[rev-vdW-DF2] bare GaN(10-10), ordered monolayer of C6H6O (R-OH → RO* + H*, R = phenyl, H* on a surface anion), 2.43 molecules per nm², 2 per cell (remark: this kind of calculation missed its lab check): monolayer thickness (from the uncoated surface's top atom to the molecules', not counting H) = 3.6 Å
[rev-vdW-DF2] bare tetragonal SrTiO3(001), TiO2-ended, ordered monolayer of the thiol C10H5F17S (R-SH → RS* + H*, R = 1H,1H,2H,2H-perfluorodecyl, H* on a surface anion), 1.65 molecules per square nanometre, with 1 in the computational cell (remark: this kind of calculation missed its lab check): monolayer thickness (from the uncoated surface's top atom to the molecules', not counting H) = 8.9 Å
[rev-vdW-DF2] bare (110)-oriented RuAl surface, ordered monolayer of the thiol C6H6S (R-SH → RS* + ½ H2, R = phenyl), 3.19 molecules per square nanometre, with 2 in the computational cell (remark: this kind of calculation missed its lab check; r2SCAN+rVV10's magnetism here may be an artefact; a ring has leant over, and binds through its carbons): monolayer thickness (from the uncoated surface's top atom to the molecules', not counting H) = 4.0 Å
[rev-vdW-DF2] pristine (110) facet of Ta, ordered monolayer of the alkyne C14H26 (R-C≡CH → RCC* + ½ H2, R = dodecyl), 5.21 molecules per square nanometre, with 2 in the computational cell (remark: this kind of calculation missed its lab check): monolayer thickness (from the uncoated surface's top atom to the molecules', not counting H) = 16.1 Å